First-principles data

Calculations on La₂SSe₂ (P6̄m2) with LDA yield a lowest zone-centre optic mode frequency (negative when imaginary) of -82.19 cm-1.
With GGA-PBEsol, we obtain for L10 NiPt (P4/mmm) (spins alternating (001) planes) a lattice constant a of 2.680 Å, a c lattice constant of 3.546 Å, a ρ_calc of 16.54 g/cc and an average distance from each atom to its closest neighbor of 2.595 Å.
With LDA, we obtain for In2NiAg2Cu7 (Pmm2) a volume of 13.2 Å³ per atom.
With GGA-PBEsol, we obtain for ordered Mg₀.₅Zn₀.₅Te (P4̄m2) (+1% biaxial strain in the (001) plane) (remark: without LO-TO splitting) a highest optical phonon frequency at Γ of 269 cm-1.
Calculations on Hf2Ti2Si3Ge (Pm) with LAK yield a density of states within about 0.2 eV of the Fermi energy of 0.290 states/eV per atom.
Calculations on IrCuAl2 (P4/mmm) (at 2 GPa) with GGA-PBEsol yield a lattice constant a of 2.956 Å, a c lattice constant of 5.951 Å, a ρ_calc of 9.889 g/cc, an average distance from each atom to its closest neighbor of 2.557 Å, a shortest Ir–X distance (X in the first shell) of 2.584 Å and a longest Ir bond length in the first coordination shell of 2.584 Å.
Calculations on Lu2CoIn3 (P63/mmc) (+1.2% uniaxial strain along [0001]) with GGA-PBEsol yield a magnetic moment per atom of 0.03 μB/atom.
With SevenNet-0 (machine-learned potential), we obtain for Sb₇Sn (R3m) a volume of 32.1 Å³ per atom.